Calculated properties

HSE06 predicts that AgAlCl5 (C2/c) has a theoretical band gap of 1.5 eV.

r2SCAN predicts that Y3Ag4Ge2Si2 (Immm) has a states at the Fermi level of 0.20 per eV per atom.

r2SCAN+U+rVV10 predicts that Rb2Mn3Br8 (R-3m) has a formation energy of -1.5 eV/atom.

r2SCAN+U gives Sr2MnNbO6 (I4/m) a bulk modulus of 157 GPa.